First-principles data

According to r2SCAN+rVV10, Ag2Cl6Zn in #1 has a maximum local magnetic moment of 0.31 μ_B, a Js of 0.00 T and an energy change from FM to the most stable non-FM ordering of -16 meV per magnetic atom.
At the r²SCAN level, Y2CH in #141 shows a maximum local magnetic moment of 0.11 μ_B, a Js of 0.15 T and an absolute value of the spin polarization at EF of 25 %.
According to r²SCAN, AsCsGa in #187 has a maximum local magnetic moment of 0.14 μ_B, a Js of 0.08 T and an absolute value of the spin polarization at EF of 41 %.
At the PBE level, Fe2GeRh in #216 shows a maximum local magnetic moment of 2.87 μ_B, a Js of 1.14 T, an absolute value of the spin polarization at EF of 48 % and an energy change from FM to the most stable non-FM ordering of 104 meV per magnetic atom.
At the r²SCAN level, LaNi2 in I41/amd (remark: the magnetic order is undecided) shows a maximum local magnetic moment of 0.14 μ_B, a Js of 0.04 T, an absolute value of the spin polarization at EF of 13 % and an energy change from FM to the most stable non-FM ordering of 0.4 meV per magnetic atom.
According to r²SCAN, ScH2 in Pnma has a maximum local magnetic moment of 0.32 μ_B and an absolute value of the spin polarization at EF of 8 %.
According to r²SCAN, CoFeMn2Ni in #65 has a maximum local magnetic moment of 3.63 μ_B, a Js of 0.00 T, an absolute value of the spin polarization at EF of 0.0 % and an energy change from FM to the most stable non-FM ordering of -84 meV per magnetic atom.
At the r²SCAN level, NaIr3O9 in P-3m1 shows a maximum local magnetic moment of 0.60 μ_B, a Js of 0.15 T and an absolute value of the spin polarization at EF of 12 %.